{"formula": "Y3MnAlS7", "sg": "P63", "xc": "DFT (LDA)", "remark": "not the ground state", "largest local spin magnetic moment μ_spin [μ_B]": 4.285}
{"formula": "SrRuOsO6", "sg": "P312", "xc": "PBEsol+SOC", "largest local spin magnetic moment μ_spin [μ_B]": 0.002}
{"formula": "Sr2MnSi2O7 melilite", "xc": "r²SCAN+rVV10", "largest local spin magnetic moment μ_spin [μ_B]": 4.212}
{"formula": "Fe5O8", "sg": "C2/m", "case": "(100) surface, 9.5 Å film", "xc": "DFT (r2SCAN)", "largest local spin magnetic moment μ_spin [μ_B]": 4.005}
{"formula": "BaFeO6I", "sg": "P312", "xc": "r²SCAN+rVV10", "remark": "not the ground state", "largest local spin magnetic moment μ_spin [μ_B]": 4.050}
{"formula": "Cu10In5B5Se19Br", "sg": "P1", "xc": "DFT-PBEsol", "remark": "doubtful: the moment doesn't fit the electron count, so bands are partly filled on this k-mesh", "largest local spin magnetic moment μ_spin [μ_B]": 0.132}
{"formula": "Ti6MoCo5", "sg": "Immm", "case": "(001) face, 6.3 Å film", "xc": "DFT-PBEsol", "largest local spin magnetic moment μ_spin [μ_B]": 0.000}
{"formula": "Fe2HfF8", "sg": "I-42m", "case": "(110) face, 3.5 Å film", "xc": "SOGGA", "largest local spin magnetic moment μ_spin [μ_B]": 3.633}
{"formula": "FeSeO3F", "sg": "P21/c", "xc": "MS-PBEl", "remark": "not the ground state", "largest local spin magnetic moment μ_spin [μ_B]": 4.160}
{"formula": "Ba2NCl", "sg": "R-3m", "case": "O on the Cl site, 14.3% O", "xc": "hybrid DFT (HSE06)", "remark": "doubtful: differences from other cells or methods may come from unequal k-meshes, smearings or other settings", "largest local spin magnetic moment μ_spin [μ_B]": 0.466}
{"formula": "magnesium boron nitride", "sg": "P6_3/mmc", "case": "Cr on the B site, 1 in 8", "xc": "DFT (r2SCAN)", "remark": "doubtful: the result may have an error that comes from the set-up or the analysis", "largest local spin magnetic moment μ_spin [μ_B]": 2.228}
{"formula": "ErAgTe2", "sg": "P-42_1m", "case": "(001) face, 9.4 Å film", "xc": "PBEsol+D3(BJ)+U+SOC", "largest local spin magnetic moment μ_spin [μ_B]": 2.826, "largest orbital moment magnitude on any atom [μ_B]": 3.304}
{"formula": "AgCrTe2", "sg": "R-3m", "case": "(11-20) face, 5.9 Å film", "xc": "hybrid DFT (HSE06)", "largest local spin magnetic moment μ_spin [μ_B]": 3.696}
{"formula": "Cr2HfZrN4", "sg": "R3m", "case": "Ni on the Cr site (site 1 of 2), 1 in 8", "xc": "DFT-PBEsol", "largest local spin magnetic moment μ_spin [μ_B]": 2.255}
{"formula": "CsInVCl6", "sg": "P312", "xc": "PBEsol+SOC", "remark": "not the ground state", "largest local spin magnetic moment μ_spin [μ_B]": 2.521, "largest orbital moment magnitude on any atom [μ_B]": 0.038}
{"formula": "WTi2VO8", "sg": "Cmmm", "case": "neutral W antisite on the Ti site, 24-atom cell", "xc": "DFT (r2SCAN)", "remark": "not the ground state", "largest local spin magnetic moment μ_spin [μ_B]": 1.879}
{"formula": "TlCrO2Cl2", "sg": "Pmm2", "case": "atomically thin sheet, 1 layer", "xc": "LDA+U", "largest local spin magnetic moment μ_spin [μ_B]": 2.958}
{"formula": "Y2O2BrI", "sg": "P4mm", "case": "Te on the Br site, 1 in 4", "xc": "DFT (LDA)", "remark": "doubtful: differences from other cells or methods may come from unequal k-meshes, smearings or other settings", "largest local spin magnetic moment μ_spin [μ_B]": 0.360}
{"formula": "uranium dinitride", "sg": "Fm-3m", "case": "O on the N site, 1 in 32", "xc": "DFT (r2SCAN)", "largest local spin magnetic moment μ_spin [μ_B]": 0.098}
{"formula": "TaPO5", "sg": "P4/nmm", "case": "neutral missing P atom, 28-atom cell", "xc": "r²SCAN-L", "remark": "doubtful: differences from other cells or methods may come from unequal k-meshes, smearings or other settings", "largest local spin magnetic moment μ_spin [μ_B]": 0.934}
{"formula": "iron oxybromide", "sg": "P2/c", "xc": "vdW-DF-cx", "largest local spin magnetic moment μ_spin [μ_B]": 3.672}
{"formula": "LiFeAl2O6", "sg": "C2/m", "case": "(010) surface, 16.8 Å film", "xc": "HISS", "remark": "not the ground state", "largest local spin magnetic moment μ_spin [μ_B]": 2.963}
{"formula": "CrAsSe", "sg": "P213", "case": "(001) surface, 12.1 Å film", "xc": "DFT-PBEsol", "largest local spin magnetic moment μ_spin [μ_B]": 2.904}
{"formula": "manganese dioxide", "case": "(001)-cut slab, about 10 Å thick, with S for the outermost O", "xc": "DFT (r2SCAN)", "largest local spin magnetic moment μ_spin [μ_B]": 2.828}